Simulation summary

| compound | symmetry | method | result |
|---|---|---|---|
| TlK2RbBr4 | P2/m, No. 10 | r²SCAN+rVV10 shifted to the HSE06 gap | optical absorption edge at 1 μm⁻¹ (direct transitions only) 4.74 eV; calculated absorption onset energy minus bandgap 0.09 eV; optical absorption edge at 10 μm⁻¹ (direct transitions only) 5.20 eV; coefficient of direct absorption for 589 nm light 0.00 per μm; maximum theoretical PV efficiency for a 0.5-micrometer-thick absorber (direct absorption only) 0.0 % |
| Np(PO4)F | P21/c | hybrid DFT (HSE06) | calculated direct band gap 3.69 eV |